Calculations on a (0001)-oriented surface of OSc6 (P-31m, No. 162) (terminated by a half-occupied layer of O over 3 Sc) with r2SCAN yield a surface energy per unit area of 1.28 J/m2. With r2SCAN with HSE06 band edges, we obtain for F incorporated on the S sublattice (F_S) in BeS5Zn4 (I-4m2, No. 119) (multiplicity 2, Wyckoff letter c, fractional position 0, 0.5, 0.25) a (+/-) defect level above the top of the valence band of 2.49 eV and a (+/-) defect level below the bottom of the conduction band of 1.27 eV. With r2SCAN+rVV10, we obtain for a (001)-oriented surface of Cu2HgSSnTe3 (Cm, No. 8) (terminated by a half-occupied layer of Cu over 2 Te) a workfunction of 4.52 eV. Calculations on a (101)-oriented surface of Ga4Sb2SeSn (I-42m, No. 121) (terminated by Sb over Ga and Sn, from the bulk band edges) with r2SCAN+rVV10 yield a VBM depth below vacuum of 4.72 eV.